Simulation summary

Crystal; Space group; Case; Theory; Remark; Result
Ti3V2Al; Cmmm; -; vdW-DF2; -; E_form -0.1 eV atom⁻¹
AlFeCo2; Fm-3m, No. 225; Zn incorporated on the Al sublattice, sublattice concentration 1/8; r2SCAN meta-GGA; -; "DOS within ~0.4 eV of E_F 0.466 states/eV per atom; spin polarization ratio near the Fermi energy -21.21 %; total spin moment m_s of the cell 40.47 Bohr magnetons; highest spin moment of any atom 2.941 Bohr magnetons"
MoWTa2O11; R3m, No. 160; Zr incorporated on the Ta sublattice (site 2 of 2), sublattice concentration 1/4; mBEEF; doubtful: it includes the strain energy of another functional's geometry; ΔE_sub 0.8 eV
WTaC2; -; (11-20) slab, ≈7 Å thick, Ta → Mo substitution at the outermost Ta sites; HISS; -; WF 4.7 eV
VGe2; P6_222, No. 180; (11-20)-oriented surface, thickness t = 6.3 Å; BEEF-vdW; -; theoretical band gap 0.0 eV
Co3Ni3GeSi5; Pmm2; -; r2SCAN meta-GGA; -; "unit cell dimension a 2.885 angstrom; b 3.339 angstrom; unit-cell edge length c 14.19 angstrom; density 6.875 g/cm³; mean nearest-neighbor separation 2.329 angstrom; average distance between Co and its 6 nearest neighbours 2.365 angstrom"
BaAg3Sn; I4mm; -; rev-vdW-DF2; -; DOS within ~0.4 eV of E_F 0.443 states/eV per atom
Te2O2SeS; Pm, No. 6; -; rev-vdW-DF2; doubtful: it relaxed to a cell whose proportions differ from the given one's by over 8%; V/N 19 Å3/atom
Pd8V3Ti; C2/m, No. 12; -; SevenNet-0 (machine-learned potential); -; "polycrystalline transverse sound velocity 1.948 km/s; Θ_D (elastic) 266.7 K"
MnP-type NiSi; -; (001)-oriented surface, thickness t = 5.5 Å; r2SCAN meta-GGA; -; surface energy γ 2.0 J m-2
TiNaCs2F6; Fm-3m, No. 225; (110)-oriented surface, thickness t = 12.3 Å; r2SCAN meta-GGA; -; "mean nearest-neighbor separation 2.209 angstrom; film thickness (nucleus to nucleus) 11.91 angstrom; minimum interatomic distance 1.903 angstrom"
AlNbTiN; P-6m2, No. 187; neutral Ti vacancy, 32-atom supercell, elemental reference states; DFT-LDA; doubtful: it includes the strain energy of another functional's geometry; defect formation enthalpy ΔH_f 3.5 eV
GaIn4Te4Se; Imm2, No. 44; -; DFT (PBEsol); -; V/N 27 Å3/atom
Mo3SnS6Se2; P3m1; -; vdW-DF2; -; DOS within ~0.4 eV of E_F 0.078 states/eV per atom
AlInS3; C2/m, No. 12; -; HISS+SOC; -; "theoretical smallest valence-to-conduction band gap at the same k-point 3.125 eV; hole effective mass (harmonic mean over directions) 3.180 m_0"
9R-RuBaO3; -; Se incorporated on the O sublattice (site 1 of 2), sublattice concentration 1/18; r2SCAN meta-GGA; -; "unit cell dimension a 5.847 angstrom; unit-cell edge length c 21.99 angstrom; ⟨d⟩ from the doped site to its 2 NNs 2.390 angstrom; volume change per atom 6.121 %"